Simulation summary

formula & symmetry & system & theory & result & experimental value \\
\hline
CuAs & P6$_3$/mmc & - & DFT (r2SCAN) & E$_{form}$ 0.06 eV/atom & - \\
Mo$_8$W$_2$Nb & C2/m & (001) surface & DFT (r2SCAN) & surface energy σ 3.25 J/m^2 & - \\
Bi$_2$GeS$_4$ & R$\bar{3}$m & - & HSE06+D3 & cell volume per atom 23.1 Å3/atom & - \\
MgTeO$_4$ & P2$_1$/c & temperature: 300 & DFT (r2SCAN) & LTC in the direction of easiest heat flow at room temperature from the phonon Boltzmann equation at the r2SCAN level 25.18 W m⁻¹ K⁻¹; directionally averaged lattice thermal conductivity κ$_l$ at room temperature for a monoisotopic composition (Peierls–Boltzmann equation, r2SCAN) 19.25 W m⁻¹ K⁻¹; proportion of heat-carrying phonon scattering due to four-phonon interactions in an r2SCAN BTE calculation at room temperature 3.0 %; r2SCAN BTE mean free path Λ$_{50}$ at 50% thermal conductivity accumulation at room temperature 51.6 nm; r2SCAN phonon thermal conductivity in the a direction at room temperature from Boltzmann transport theory 13.98 W m⁻¹ K⁻¹; r2SCAN lattice thermal conductivity κ$_L$ in the b direction at room temperature from the phonon Boltzmann equation 17.35 W m⁻¹ K⁻¹ & - \\
Al$_2$Zn$_3$S$_6$ & R3 & - & DFT (r2SCAN) & magnetic moment 0.00 Bohr magnetons per atom & - \\
CuMg2InS4 & Pmn21 & - & r²SCAN+rVV10 & cell volume per atom 21.8 Å3/atom & - \\
Ti$_2$ScN$_3$ & P$\bar{3}$m1 & - & DFT (r2SCAN) & D$_{calc}$ 5.05 g/cm3; E$_{compound}$ − E$_{competing}$ phases 0 meV per atom; cohesive energy of the solid 6.65 eV/atom; DOS(E$_F$) 0.32 per eV per atom & - \\
Ti$_3$Ge$_2$ & P4/mbm & - & DFT (PBEsol) & magnetic moment 0.00 Bohr magnetons per atom & - \\
LiC6 & P6/mmm & wavelength: 633, thickness: 10 & DFT (r2SCAN) & difference in reflectivity between polarization directions at a wavelength of 633 nm 95 points & - \\
Sc$_5$O$_5$N & C2/m & - & DFT (r2SCAN) & ρ$_{ph}$(300 K) along the best-conducting direction (r2SCAN) 14.91 μΩ·cm & - \\
ordered Hf$_{0.2}$Zr$_{0.8}$N & I4/m & - & DFT (PBEsol) & modulus of elasticity in shear 161 GPa; Young's modulus (Y) 404 GPa & - \\
double perovskite InBa$_2$SbO$_6$ & - & - & r²SCANh & cell volume per atom 14.1 Å3/atom & - \\
HgNa$_2$F$_6$ & Pnnm & - & harmonic phonons (r²SCAN, with PBEsol's Born charges) & lowest zone-center optical phonon frequency from r2SCAN (imaginary modes shown as negative) 46 cm^-1; ω$_{max}$(Γ) (r2SCAN, no LO-TO splitting) 493 cm^-1; min. cell-doubling phonon freq. (r2SCAN, imaginary as negative) 25 cm^-1; frequency of the most unstable phonon mode from r2SCAN (negative, or 0 if all modes are stable) 0 cm^-1; upper limit of the r2SCAN phonon spectrum 495 cm^-1; mean vibrational frequency from the r²SCAN functional 224 cm^-1 & - \\
AlAs & - & - & DFT (r2SCAN) & E$_{form}$ -0.63 eV/atom & formation enthalpy -116.3 kJ/mol (zincblende, 300 K) \\
Hf$_3$SrN$_4$ & P6$_3$/mmc & wavelength: 633, thickness: 10 & DFT (PBEsol) & minimum plasma energy over polarizations 4.31 eV; ratio of the second-largest to the largest principal plasma energy 1; photon-energy span of the optically clear window above the lowest-lying plasmon mode 0.16 eV; reflectance at 633 nm 81 %; plasmonic quality factor −ε$_1$/ε$_2$ at 633 nm 2.53; L* 69 & - \\
Mg2CdSe3 & Cc & - & G0W0 with spin-orbit coupling & computed band-gap energy 3.43 eV & - \\